Computed values

Crystal; Case; Theory; Remark; Singlet energy relative to the triplet (without ZPE) [eV]
gaseous RuF2(NH2)⁺; triplet, cation of: amidodifluororuthenium; ωB97M-V//ωB97X-D3(BJ); the singlet is spin-contaminated, so the true gap is probably about twice this; 0.37
gaseous TiMe⁻; triplet, anion of: methyltitanium; PBE0-D3(BJ)//ωB97X-D3(BJ); the singlet is spin-contaminated, so the true gap is probably about twice this; 0.45
gaseous Ge(OEt)⁻; triplet, anion of: ethoxogermanium; r²SCAN-D4//ωB97X-D3(BJ); the singlet is spin-contaminated, so the true gap is probably about twice this; 0.18
gaseous PtOF⁻; triplet, anion of: fluorooxoplatinum; B2GP-PLYP-D3(BJ)//ωB97X-D3(BJ); the singlet is spin-contaminated, so the true gap is probably about twice this; 0.30
gaseous W(CO)(NO)⁺; triplet, cation of: carbonyl(nitrosyl)tungsten; ωB97M-V//ωB97X-D3(BJ); "the singlet is spin-contaminated, so the true gap is probably about twice this; a ground state's spin is unsure; spin-contaminated"; 0.30
gaseous IrCp(CO); name: carbonyl(cyclopentadienyl)iridium; PBE0-D3(BJ)//ωB97X-D3(BJ); "the singlet is spin-contaminated, so the true gap may differ much; a ground state's spin is unsure"; 0.08
gaseous OsO2; name: osmium dioxide; B2GP-PLYP-D3(BJ)//ωB97X-D3(BJ); the singlet is spin-contaminated, so the true gap is probably about twice this; 0.27
gaseous TiCpF2⁻; triplet, anion of: (cyclopentadienyl)difluorotitanium; PBE0-D3(BJ)//ωB97X-D3(BJ); "the singlet is spin-contaminated, so the true gap may differ much; a ground state's spin is unsure"; 0.17
gaseous Zn(NiPr2)⁺; triplet, cation of: (diisopropylamido)zinc; r²SCAN-D4//ωB97X-D3(BJ); "the singlet is spin-contaminated, so the true gap may differ much; a ground state's spin is unsure; the ion is at best metastable"; 0.08
gaseous MoS2; name: molybdenum disulfide; B2GP-PLYP-D3(BJ)//ωB97X-D3(BJ); "the singlet is spin-contaminated, so the true gap is probably about twice this; spin-contaminated"; 0.17
gaseous Mo(O)Me⁻; triplet, anion of: methyloxomolybdenum; B2GP-PLYP-D3(BJ)//ωB97X-D3(BJ); "the singlet is spin-contaminated, so the true gap is probably about twice this; a ground state's spin is unsure; spin-contaminated"; 0.26
gaseous Rh(N2)⁺; triplet, cation of: (dinitrogen)rhodium; B2GP-PLYP-D3(BJ)//ωB97X-D3(BJ); the singlet is spin-contaminated, so the true gap is probably about twice this; 0.44